Task: estimate the LAK on r²SCAN geometries result for an In atom (bonded to 6 O at 2.11 to 2.34 Å) in amorphous InGaZnO4 of low density (5.53 g/cm³) (defect-free, quenched sample 8) (remark: such values missed their lab check, which had only other elements; a learned potential made the glass; the sign means little, as η is near 1).
Answer: ¹¹⁵In NMR quadrupolar coupling parameter C_Q -202 MHz